crystal & symmetry & functional & mean distance from the Na site to its 6 nearest neighbours [Å] \\
\hline
NaRbBi2S4 & C2 & DFT-HSE06 & 3.190 \\